First-principles data

TASK gives BaCaIn2Al2Te8 in P422 a hole conductivity effective mass (directional harmonic mean) of 0.667 m0.

DFT-r2SCAN gives MgPb2SSe2 in P3m1 a hole conductivity effective mass (directional harmonic mean) of 0.233 m0.

rev-vdW-DF2 gives Hg<sub>4</sub>Sn<sub>3</sub>PbS<sub>4</sub> in P3m1, trigonal (remark: doubtful: the gap is so narrow that the bands may be inverted) a hole conductivity effective mass (directional harmonic mean) of 0.564 m0.

DFT-r2SCAN gives HgWO<sub>4</sub> in I4<sub>1</sub>/a, tetragonal a hole conductivity effective mass (directional harmonic mean) of 2.207 m0.

DFT (LDA) predicts that Sn<sub>2</sub>HfSiO<sub>8</sub> in Cmmm, orthorhombic has a hole conductivity effective mass (directional harmonic mean) of 1.721 m0.

r2SCAN+D3(BJ) predicts that RhAlBr6 in C2 (remark: doubtful) has a hole conductivity effective mass (directional harmonic mean) of 2.162 m0.

AM05 gives Li<sub>3</sub>Ti<sub>3</sub>Ir<sub>3</sub>SnSi<sub>2</sub> in Imm2, orthorhombic (remark: doubtful) a hole conductivity effective mass (directional harmonic mean) of 0.856 m0.

rev-vdW-DF2 gives KInSe<sub>2</sub> in P-3m1, trigonal a hole conductivity effective mass (directional harmonic mean) of 0.586 m0, a Voigt–Reuss–Hill shear modulus of 20.78 GPa, a VRH-averaged elastic modulus E of 52.57 GPa, an elastic constant C<sub>11</sub> of 70.23 GPa and an elastic constant C<sub>12</sub> of 26.96 GPa.

DFT-r2SCAN gives Cs<sub>2</sub>TlTaSe<sub>4</sub> in I-42m, tetragonal (remark: doubtful) a hole conductivity effective mass (directional harmonic mean) of 1.240 m0.

DFT (LDA) gives BAl<sub>4</sub>As<sub>4</sub>Sb in Imm2, orthorhombic (remark: doubtful) a hole conductivity effective mass (directional harmonic mean) of 0.359 m0.

DFT (LDA) gives ordered Hg<sub>0.2</sub>Zn<sub>0.8</sub>S<sub>0.2</sub>Se<sub>0.8</sub> in I-4m2, tetragonal a hole conductivity effective mass (directional harmonic mean) of 0.142 m0.

DFT-PBEsol predicts that CsZnCuSe<sub>2</sub> in Cmme, orthorhombic has a hole conductivity effective mass (directional harmonic mean) of 1.028 m0, a Voigt–Reuss–Hill shear modulus of 11.28 GPa, a VRH-averaged elastic modulus E of 29.17 GPa, a Poisson's ratio (Voigt–Reuss–Hill average) of 0.293 and a polycrystalline longitudinal sound velocity of 2.701 km/s.

DFT-PBEsol gives ordered K<sub>0.5</sub>Na<sub>0.5</sub>MgAs in P4mm, tetragonal (remark: doubtful) a hole conductivity effective mass (directional harmonic mean) of 0.298 m0.

SCAN predicts that MgZn4S5 in I-4m2 has a hole conductivity effective mass (directional harmonic mean) of 0.489 m0.

DFT-r2SCAN predicts that NaLi<sub>2</sub>BiBr<sub>6</sub> in R3, rhombohedral has a hole conductivity effective mass (directional harmonic mean) of 1.773 m0.

WC predicts that NaAsSe<sub>2</sub> in R-3m, rhombohedral (remark: doubtful) has a hole conductivity effective mass (directional harmonic mean) of 0.564 m0.

DFT-PBEsol predicts that CuHg<sub>2</sub>AlTeS<sub>3</sub> in P1, triclinic (remark: doubtful: the gap is so narrow that the bands may be inverted) has a hole conductivity effective mass (directional harmonic mean) of 0.360 m0.

DFT-r2SCAN gives CaInAlSe<sub>4</sub> in I-4, tetragonal (remark: doubtful) a hole conductivity effective mass (directional harmonic mean) of 1.297 m0.

DFT-PBEsol gives BeZn<sub>3</sub>S<sub>4</sub> in I-42m, tetragonal a hole conductivity effective mass (directional harmonic mean) of 0.419 m0, a Voigt–Reuss–Hill shear modulus of 40.66 GPa, a VRH-averaged elastic modulus E of 104.9 GPa, an elastic constant C<sub>11</sub> of 118.3 GPa, an elastic constant C<sub>12</sub> of 65.73 GPa and an elastic constant C<sub>13</sub> of 65.85 GPa.

LAK predicts that Na2TlInBr4 in P2/m has a hole conductivity effective mass (directional harmonic mean) of 0.941 m0.

LDA+U gives CuAlBr<sub>4</sub> in I-4, tetragonal (remark: doubtful) a hole conductivity effective mass (directional harmonic mean) of 1.107 m0.

DFT-PBEsol gives ordered Ga<sub>0.8</sub>Al<sub>0.2</sub>P<sub>0.4</sub>As<sub>0.6</sub> in R3m, rhombohedral a hole conductivity effective mass (directional harmonic mean) of 0.146 m0, a Voigt–Reuss–Hill shear modulus of 45.74 GPa, a VRH-averaged elastic modulus E of 114.3 GPa, an elastic constant C<sub>11</sub> of 145.3 GPa and an elastic constant C<sub>12</sub> of 45.80 GPa.

DFT-PBEsol predicts that ordered Ga<sub>0.25</sub>Al<sub>0.75</sub>As<sub>0.5</sub>Sb<sub>0.5</sub> in Cm, monoclinic has a hole conductivity effective mass (directional harmonic mean) of 0.154 m0, a Voigt–Reuss–Hill shear modulus of 33.98 GPa, a VRH-averaged elastic modulus E of 85.93 GPa, a Poisson's ratio (Voigt–Reuss–Hill average) of 0.265, a calculated Vickers hardness (empirical relation) of 5.131 GPa and a polycrystalline longitudinal sound velocity of 4.923 km/s.

mBEEF predicts that KScSSe in P3m1, trigonal (remark: doubtful) has a hole conductivity effective mass (directional harmonic mean) of 0.586 m0.

rMS-RPBEl gives K<sub>2</sub>MnF<sub>2</sub>Cl<sub>4</sub> in I4/mmm, tetragonal (remark: doubtful) a hole conductivity effective mass (directional harmonic mean) of 2.030 m0.

DFT-PBEsol gives Li<sub>2</sub>CdSiSe<sub>3</sub>Te in Cm, monoclinic a hole conductivity effective mass (directional harmonic mean) of 0.906 m0, a Voigt–Reuss–Hill shear modulus of 13.68 GPa, a VRH-averaged elastic modulus E of 36.35 GPa, a maximum phonon frequency at Γ (simulation cell) of 425.8 cm⁻¹, a Poisson's ratio (Voigt–Reuss–Hill average) of 0.329 and a polycrystalline longitudinal sound velocity of 3.516 km/s.

DFT-PBEsol predicts that ordered Sr<sub>0.8</sub>Ca<sub>0.2</sub>O in I4/m, tetragonal has a hole conductivity effective mass (directional harmonic mean) of 0.828 m0, a Voigt–Reuss–Hill shear modulus of 62.13 GPa, a VRH-averaged elastic modulus E of 153.5 GPa, an elastic constant C<sub>11</sub> of 185.7 GPa, an elastic constant C<sub>12</sub> of 55.19 GPa and an elastic constant C<sub>13</sub> of 50.31 GPa.

DFT-r2SCAN predicts that ordered MgSi<sub>0.5</sub>Ge<sub>0.5</sub>As<sub>2</sub> in I-4, tetragonal has a hole conductivity effective mass (directional harmonic mean) of 0.250 m0, a maximum phonon frequency at Γ (simulation cell) of 383.9 cm⁻¹ and an E<sub>mix</sub> (ref. MgSiAs<sub>2</sub> and MgGeAs<sub>2</sub>, both I-42d) of -0.427 meV per atom.

rVV10 gives ordered WSe<sub>0.25</sub>S<sub>0.75</sub>Te in Cm, monoclinic a hole conductivity effective mass (directional harmonic mean) of 1.245 m0, a Voigt–Reuss–Hill shear modulus of 23.83 GPa, a VRH-averaged elastic modulus E of 60.56 GPa, a maximum phonon frequency at Γ (simulation cell) of 364.2 cm⁻¹, an E<sub>mix</sub> (ref. WSeTe and WSTe, both Pm) of 2.859 meV per atom and a Poisson's ratio (Voigt–Reuss–Hill average) of 0.271.

DFT-PBEsol predicts that ordered Mg<sub>0.2</sub>Cd<sub>0.4</sub>Zn<sub>0.4</sub>Te in I-4m2, tetragonal has a hole conductivity effective mass (directional harmonic mean) of 0.217 m0, a Voigt–Reuss–Hill shear modulus of 16.33 GPa, a VRH-averaged elastic modulus E of 43.51 GPa, an elastic constant C<sub>11</sub> of 69.93 GPa and an elastic constant C<sub>12</sub> of 23.31 GPa.

EV93 gives RbHI2 in I4/mcm (remark: doubtful) a hole conductivity effective mass (directional harmonic mean) of 1.021 m0.

PBEsol+D3(BJ) predicts that MgSnN<sub>2</sub> in I-42d, tetragonal has a hole conductivity effective mass (directional harmonic mean) of 0.348 m0.